DFT results

Within GGA-PBEsol, the cesium silver gold selenide CsAgAu2Se2 [C2/m, no. 12] is found to have a ΔHf of -0.41 eV atom⁻¹.